First-principles data

[HSE06] hafnon (hafnium(IV) silicate), V_O–Al_Si pair, charge 0, spin 1/2, about Cs symmetry, nucleus: Hf with 8 O at 2.11 to 2.28 Å, 3.63 Å from the atom with the most spin (remark: the isotropic part lacks core polarization): principal ¹⁷⁷Hf hyperfine value (smallest in size) = 21.9 MHz, principal ¹⁷⁷Hf hyperfine value (middle in size) = 21.9 MHz, principal ¹⁷⁷Hf hyperfine value (largest in size) = 26.1 MHz
[HSE06] monoclinic hafnium(IV) oxide, W_Hf–S_O pair, charge +1, spin 1/2, on the O site with 4 Hf at a mean 2.20 Å, about C1 symmetry, nucleus: Hf with 7 O at 2.05 to 2.24 Å, 3.42 Å from the atom with the most spin (remark: hardly checked against measurements for such a metal; the isotropic part lacks core polarization): principal ¹⁷⁷Hf hyperfine value (smallest in size) = 22.4 MHz, principal ¹⁷⁷Hf hyperfine value (middle in size) = 23.2 MHz, principal ¹⁷⁷Hf hyperfine value (largest in size) = 25.6 MHz
[HSE06] HfZrO4 (space group Pc), Ga on Hf's site next to N on O's site, polar orthorhombic phase, Hf and Zr in alternate (001) planes, charge +1, spin 1/2, on the O site with 2 Hf and 1 Zr at a mean 2.11 Å, about C1 symmetry, nucleus: Hf with 7 O at 2.08 to 2.30 Å, 3.07 Å from the atom with the most spin (remark: the isotropic part lacks core polarization): principal ¹⁷⁷Hf hyperfine value (smallest in size) = 20.2 MHz, principal ¹⁷⁷Hf hyperfine value (middle in size) = 20.3 MHz, principal ¹⁷⁷Hf hyperfine value (largest in size) = 26.8 MHz
[HSE06] quartz (silicon(IV) oxide) (space group P3221), S_O–Hf_Si pair, charge +3, spin 1/2, about C1 symmetry, nucleus: Hf with 6 O at 1.89 to 2.56 Å, part of the defect, 3.84 Å from the atom with the most spin (remark: the isotropic part lacks core polarization): principal ¹⁷⁷Hf hyperfine value (smallest in size) = -0.52 MHz, principal ¹⁷⁷Hf hyperfine value (middle in size) = -0.96 MHz, principal ¹⁷⁷Hf hyperfine value (largest in size) = -1.21 MHz